DFT results

Calculations on Os₃Ta₂ZrSi₃ [Ima2, #46] with PBE yield a volume of 15.3 Å³ per atom.